DFT results

With DFT (r2SCAN), we obtain for Th3Ir2Ge4 (C2/m) a V/N of 21.9 A^3/atom.